Calculated properties

crystal & symmetry & system & functional & remark & surface energy [J/m^2] \\
\hline
BaScSb2 & P21/c & (102) surface & r2SCAN+rVV10 & - & 0.62 \\
rhombohedral AgScTe$_2$ (silver scandium telluride) & R-3m, #166 & (10-17) surface & r²SCAN & perhaps lowered by a distortion & 0.24 \\
triclinic SiB$_2$C$_4$SOClF$_{27}$ (010) & P1, #1 & - & r2SCAN+D4 & - & 0.07 \\
tetragonal LaZnPO (102) & P4/nmm, #129 & - & r2SCAN+rVV10 & - & 0.89 \\
tetragonal Y$_2$Bi$_3$Te (yttrium bismuth telluride) & P4/nmm, #129 & (110) surface & r2SCAN+rVV10 & - & 0.65 \\
orthorhombic Ag$_2$SiTe$_2$Se (110) & Cmc2$_1$, #36 & - & r²SCAN & - & 0.20 \\
orthorhombic intermetallic Au$_2$Hg (150) & Immm, #71 & - & r2SCAN+rVV10 & perhaps lowered by a distortion & 0.91 \\
orthorhombic Bi$_4$WO$_8$Te (611) & Ima2, #46 & - & r²SCAN & - & 0.55 \\
BaSn7S8 & R3 & (0001) surface & r2SCAN+rVV10 & - & 0.42 \\
Pd3B2 & R-3c & (10-14) surface & r²SCAN & - & 1.52 \\
tetragonal Mg$_2$ZnN$_2$ (magnesium zinc nitride) & I4/mmm, #139 & (100) surface & r²SCAN & - & 0.88 \\
cubic Sc$_3$RuN (scandium ruthenium nitride) & Pm-3m, #221 & (310) surface & r²SCAN & perhaps lowered by a distortion & 1.48 \\
Na4F & R-3m & (01-18) surface & r²SCAN & - & 0.24 \\
monoclinic Si$_2$TeS$_3$ (10-1) & C2, #5 & - & r²SCAN & may be polar & 0.81 \\
trigonal LaCu$_2$BS$_4$ (10-11) & P3$_1$21, #152 & - & r²SCAN & - & 0.64 \\
thiospinel MnCr$_2$S$_4$ (311) & - & - & r²SCAN & may be polar & 0.96 \\